Simulation summary

BaPb4(PO4)3(OH) in P6_3
functional: DFT (r2SCAN)
magnetization M: 0.00 Bohr magnetons per atom

Ti5NbCuGe in Pmm2
functional: DFT (r2SCAN)
magnetization M: 0.00 Bohr magnetons per atom

Hf2S (dihafnium sulfide) in P6_3/mmc
functional: DFT (r2SCAN)
magnetization M: 0.00 Bohr magnetons per atom

Ba2GeS4 in Pnma
functional: r²SCAN+rVV10
magnetization M: 0.00 Bohr magnetons per atom

SrAl4O7 in C2/c
functional: r²SCAN+rVV10
magnetization M: 0.00 Bohr magnetons per atom

paolovite (Pd2Sn)
functional: DFT (r2SCAN)
magnetization M: 0.00 Bohr magnetons per atom

Ti2O3(OH)2·2H2O in Cm
functional: r²SCAN+rVV10
magnetization M: 0.00 Bohr magnetons per atom

CaCr2B6 in Immm
functional: DFT (r2SCAN)
magnetization M: 0.00 Bohr magnetons per atom

PaCP in P4/nmm
functional: DFT (r2SCAN)
magnetization M: 0.00 Bohr magnetons per atom

Ca3PN in R-3c
functional: DFT (r2SCAN)
magnetization M: 0.00 Bohr magnetons per atom

TiHg in P4/nmm
functional: DFT-PBEsol
magnetization M: 0.00 Bohr magnetons per atom

AuBe in P213
functional: DFT (r2SCAN)
magnetization M: 0.00 Bohr magnetons per atom

KInS2 in R-3m
functional: HSE06+D3
magnetization M: 0.00 Bohr magnetons per atom

LiPt2Cd5 in R-3m
functional: DFT (r2SCAN)
magnetization M: 0.00 Bohr magnetons per atom

YAs2O4I in Amm2
functional: r²SCAN+rVV10
magnetization M: 0.00 Bohr magnetons per atom

AcGaO3 in Cm
functional: DFT-PBEsol
magnetization M: 0.00 Bohr magnetons per atom

Pb2(BO3)F in P63/m
functional: DFT (r2SCAN)
magnetization M: 0.00 Bohr magnetons per atom

BaCaAc2Te4 in R-3m
functional: r²SCAN+rVV10
magnetization M: 0.00 Bohr magnetons per atom

LiCuAl5 in P4/mmm
functional: DFT (r2SCAN)
magnetization M: 0.00 Bohr magnetons per atom

CdSb4Se7 in P-3m1
functional: r²SCAN+D4
magnetization M: 0.00 Bohr magnetons per atom

PdSi5P4 in I-4
functional: r²SCAN+rVV10
magnetization M: 0.00 Bohr magnetons per atom

LiMg2Ni2Sb2 in I-42d
functional: DFT (r2SCAN)
magnetization M: 0.00 Bohr magnetons per atom

Cs2GeSbAs in Pbam
functional: r²SCAN+rVV10
magnetization M: 0.00 Bohr magnetons per atom

CsHfIO6 in Imma
functional: r²SCAN+rVV10
magnetization M: 0.00 Bohr magnetons per atom